Simulation summary

compound, case, functional, remark, result
"clean Ge(001)-2×1, strained by −3.0% in its plane", "neutral B atom on Ge's site, 1.20 nm² cell", r2SCAN+rVV10, includes a rearrangement of the surface, average B–host bond length for B in the second atomic layer 2.10 Å
hydroxylated monoclinic HfO₂(001) (bridging OH density 7.6 nm⁻²), "band of the antisymmetric Hf-O stretch of OH bonded to two Hf (mixed with the symmetric Hf-O stretch of OH bonded to two Hf; 2 modes per cell) at the reacting site before the step O-H* + HfCl4 → O-HfCl3* + HCl, supercell cross-section 1.1 nm²", rev-vdW-DF2, "not checked against measurements; less sure, as it couples to atoms that were held", IR intensity per cell with the field normal to the surface 16 km/mol
bare (111)-oriented gold surface, "ordered monolayer of the alkyne C6H10 (R-C≡CH → RCC* + ½ H2, R = butyl)", r2SCAN+rVV10 on rev-vdW-DF2 geometries, this kind of calculation missed its lab check; without the herringbone reconstruction, "surface coverage that minimizes the energy per molecule (out of 3.92, 4.58 and 5.49) 3.92 molecules/nm²"
tetragonal (P42/nmc) Hf0.5Zr0.5O2 with N on 1.56% of the anion sites and F on 1.56% of the anion sites, "stress-free, one quasi-random Hf16Zr16O62NF cell", DFT (r2SCAN), the same calculation in r2SCAN+rVV10 missed its lab check; the tetragonal cell has distorted in this method, energy above the polar orthorhombic phase (Pca2_1) 52.8 meV per formula unit
clean C54-TiSi₂(001), "surface Ti atom (bonded to 8 Si, and to 2 C of the adsorbate; level with the adsorbate-free surface's top heavy atom) beside intact adsorbed C2H2, surface concentration Γ = 0.64 nm⁻²", RPBE ΔSCF on r2SCAN+rVV10 geometries, "its lab check passed, but had no case like this; the thin slab distorts; the surface is metastable, as it has a lower form", Ti 2p3/2 binding energy shift relative to the substrate peak 0.31 eV
short-circuited SrMoO₃/KNbO₃/SrMoO₃ (001) capacitor with a tetragonal P4mm film and SrO-terminated electrodes, "17 cation planes thick, ending in NbO2, cubic perovskite SrMoO3 strained to fit the film, started as one domain, polarity named as it started, planes counted from the interface that the polarization points away from", r2SCAN+rVV10, "not checked against measurements; the film split into two opposed domains, so its polarization and field are only means", out-of-plane polar off-centering of cations relative to anions in cation plane 1 0.20 Å; out-of-plane polar off-centering of cations relative to anions in cation plane 2 0.12 Å; out-of-plane polar off-centering of cations relative to anions in cation plane 3 0.15 Å; out-of-plane polar off-centering of cations relative to anions in cation plane 4 0.09 Å; out-of-plane polar off-centering of cations relative to anions in cation plane 5 0.13 Å; out-of-plane polar off-centering of cations relative to anions in cation plane 6 0.08 Å
gaseous RuH2(PF3)3, name: dihydridotris(trifluorophosphine)ruthenium, G0W0@ωB97X-D3(BJ)//ωB97X-D3(BJ), not checked against measurements, "binding energy of occupied level 13 counted down from the HOMO, degenerate levels counted once 19.6 eV; binding energy of occupied level 14 counted down from the HOMO, degenerate levels counted once 22.7 eV; binding energy of occupied level 15 counted down from the HOMO, degenerate levels counted once 38.5 eV; binding energy of occupied level 16 counted down from the HOMO, degenerate levels counted once 40.0 eV"
the reaction Cu(hfac)2(g) + 4 [AlH(CH3)2]2(g) → CuAl2(s) + 2 AlH2(hfac)(g) + 4 Al(CH3)3(g) + 4 CH4(g), hfac: hexafluoroacetylacetonate, rev-vdW-DF2, "this method missed its lab check, putting depositions too far uphill", reaction energy without zero-point or thermal corrections -3.58 eV; Gibbs free energy change at 200 °C for gaseous reactants and products each at 1 bar -6.83 eV; Gibbs free energy change at 300 °C for gaseous reactants and products each at 1 bar -7.51 eV; Gibbs free energy change at 400 °C for gaseous reactants and products each at 1 bar -8.17 eV